First-principles data

According to rSCAN, the strontium gold oxide SrAu2O4 in I41/a has an electron band mass of 2.15 m0.